DFT results

## AgBeAlTe3 (Cm)
r2SCAN+rVV10 results
enthalpy of formation: -0.4 eV/atom

## InSn2Te2I (Cmcm)
r2SCAN+rVV10 results
G: 16 GPa
E-modulus: 39 GPa

## Mn8WSi15O40 (P-1)
r2SCAN+U results
mass density: 4.40 g/cm^3
decomposition energy ΔEd (compound minus competing phases): 80 meV/atom

## Ba8Cu4(AsO4)7(PO4) (Pm)
r2SCAN+U results
enthalpy of formation: -2.2 eV/atom

## Cs3SeS4 (P1)
r2SCAN+rVV10 results
enthalpy of formation: -0.9 eV/atom

## Pd3Pb3Bi4 (Cmcm), (021) surface
r2SCAN+rVV10 results
remark: perhaps lowered by a distortion
surface energy σ: 0.7 J m-2

## scandium sesquitelluride (Sc2Te3) (Fddd)
r2SCAN results
mass density: 5.17 g/cm^3
decomposition energy ΔEd (compound minus competing phases): -52 meV/atom
cohesive energy (E_coh): 4.42 eV/atom
experiment: Sc2Te3 (hexagonal): density = 5.29 g/cm³ (298 K); Sc2Te3 (phase not stated): cohesive energy = 4.38 eV per atom (heats of formation)

## ordered W0.5Mo0.5O3 (P-43m)
HSE06 results
calculated E_gap: 2.6 eV

## Cs8Sn7PoI8O48 (P312)
r2SCANh results
enthalpy of formation: -1.1 eV/atom

## Ca5Au2Sb (I4/mcm), neutral Ca vacancy
r2SCAN results
vacancy-induced change in total magnetic moment: -0.34 Bohr magnetons

## Y2TaO4(PO4) (I-4m2)
r2SCAN results
bulk elastic modulus: 140 GPa

## CsSc12Zr8B4S18 (Pmm2)
r2SCAN+rVV10 results
enthalpy of formation: -1.9 eV/atom

## ordered CaTe0.5S0.5 (P63/mmc)
HSE06 results
calculated E_gap: 2.1 eV

## CaY14HfON15 (P4mm)
r2SCAN+rVV10 results
bulk elastic modulus: 172 GPa

## Ag5Ga3Te8 (P-4)
r2SCAN results
net spin moment: 0.0 μB per atom

## PtSi2 (Fm-3m)
r2SCAN results
G: 22 GPa
E-modulus: 64 GPa

## L12 ScGa3 (Pm-3m)
r2SCAN results
mass density: 6.25 g/cm^3
decomposition energy ΔEd (compound minus competing phases): -45 meV/atom
cohesive energy (E_coh): 3.65 eV/atom
N(EF): 0.43 per eV per atom

## MgHf3B8 (P6/mmm), (10-11) surface
r2SCAN results
surface energy σ: 3.1 J m-2

## ordered Hg0.4Cd0.6Se0.2S0.8 (I-4m2)
r2SCAN+rVV10 results
cell volume per atom: 26 Å³ per atom

## ordered Cs0.5Li0.5Zn5Al (I4/m)
r2SCAN+rVV10 results
average surface energy of the equilibrium crystal shape: 0.86 J m-2
equilibrium crystal shape (ECS) flatness: 1
elongation of the equilibrium crystal shape: 1.06
ECS sphericity: 0.96
E_f of a 5 nm nanoparticle: 0.060 eV/atom

## ScGa5(BO3)6 (P-3)
r2SCAN results
mass density: 4.69 g/cm^3
decomposition energy ΔEd (compound minus competing phases): 2 meV/atom
cohesive energy (E_coh): 6.05 eV/atom

## BeReON2H (Pm)
HSE06 results
calculated direct band gap: 2.83 eV

## Zn2WO4 (C2/c)
r2SCAN+U results
bulk elastic modulus: 92 GPa

## KPt4 (R-3m), C(i)
r2SCAN results
C binding energy (one added atom): -0.71 eV
effective volume of one added carbon atom: 21.7 Å³
change in total cell magnetisation on addition of one carbon atom: 0.00 Bohr magnetons